Computed values

PET-MAD-S 1.6+D3(BJ) (machine-learned potential) run on CuAu-ordered CuAlSe2 in P-4m2, +1.6% uniaxial strain along [110] finished: lowest optical-branch frequency at the BZ center (negative for an imaginary mode) = 67.34 cm^-1
r²SCAN run on B5N2P2As in I-4m2, No. 119, at 5 GPa finished: lattice parameter a = 2.983 Å, unit-cell parameter c = 21.16 Å, mass per unit volume = 3.861 g/cc, mean nearest-neighbour (NN) spacing = 1.789 Å, minimum distance from B to its nearest neighbors = 1.710 Å, distance from B to its farthest first-shell neighbor = 1.898 Å
r²SCAN run on cadmium germanium diphosphide chalcopyrite, +1% biaxial strain in the (001) plane, other dimensions held (remark: without LO-TO splitting) finished: maximum zone-center phonon frequency (no LO-TO splitting) = 372 cm^-1
PBEsol+DMFT run on L12-ordered Fe3Pt, -2.4% biaxial strain in the (110) plane finished: largest paramagnetic-state d-shell local moment at long times = 2.276 μ_B, largest instantaneous d-electron local moment = 2.644 μ_B